DFT results

1. OH-terminated α-Al2O3(0001) with a bridging-OH coverage of 15.3 per nm², reaction O-AlMe2* + H2O → O-AlMe(OH)* + CH4 (co-reactant's ligand exchange; following O-H* + AlMe3 → O-AlMe2* + CH4; the grafted Al is bonded to one O and one OH of the surface), 1.37 nm² supercell: r2SCAN+rVV10 net charge of the reacting Al atom from Bader analysis of the transition state 2.53 e, net charge of the reacting C atom from Bader analysis of the transition state -0.53 e, net charge of the reacting O atom from Bader analysis of the transition state -1.33 e, net charge of the reacting H atom from Bader analysis of the transition state 0.50 e